r2SCAN gives a substitutional vanadium impurity at the Al site in AlAs (aluminum arsenide) (net magnetization 2 μB (q = 0), 3 μB (q = -1)) (remark: from an extrapolated curve; such barriers missed their lab check, and real ones can be far lower) a classical capture barrier from the configuration-coordinate curves (electron capture at charge 0) of 0.00 eV. PBEsol at r2SCAN's lattice gives a substitutional Sc impurity at the Si site next to a substitutional Cl impurity at the C site in 4H-silicon carbide (4H polytype, charge -2, C1 symmetry, atom: the defect's Cl, with 3 Si and 1 Sc as neighbours) a single-atom (Einstein) wavenumber (stiffest axis, with all other atoms held) of 346 cm-1. PBEsol gives diffusion of the pair of substitutional C and a vacancy on Si sites along the (103)[010] symmetric tilt grain boundary in C11b WSi2 (remark: not checked against measurements) a segregation energy from the same defect in bulk WSi2 (negative if bound) of -2.34 eV. r2SCAN gives a free-standing 0.67 nm thick (100) film of NbP [I41md] (4 atomic layers, with 2.6 F atoms/nm² adsorbed in an ordered layer on the top face, 300 K, current along [010]) (remark: not checked against measurements) a ballistic conductance per width (Fermi level shifted by -0.2 eV) of 3.40 G₀/nm, a ballistic conductance per width (Fermi level shifted by -0.1 eV) of 3.03 G₀/nm, a ballistic conductance per width (Fermi level shifted by +0.1 eV) of 3.50 G₀/nm and a ballistic conductance per width (Fermi level shifted by +0.2 eV) of 3.21 G₀/nm.